According to MACE-MPA-0 (machine-learned potential), AgTiHf [P4/nmm] (remark: without LO-TO splitting) has a highest zone-center phonon of 194 cm⁻¹.
At the hybrid DFT (HSE06) level, IrSi2 [P-62m] (lattice fixed to that of IrGa2) shows a calculated band gap of 0.00 eV.
At the DFT-PBEsol level, IrCaB [P-6m2] shows a resistivity times mean free path, ρλ (in the basal plane) of 12.52 10⁻¹⁶ Ω m², a resistivity times mean free path, ρλ (along c) of 29.76 10⁻¹⁶ Ω m², a Poisson's ratio (Hill average) of 0.347, a longitudinal speed of sound in a polycrystal of 4.695 km/s, a transverse speed of sound in a polycrystal of 2.271 km/s and an elastic Debye temperature of 298.7 K.
At the DD-r2SCANH level, VBi2SbO8 [I-4] shows a calculated band gap of 3.91 eV.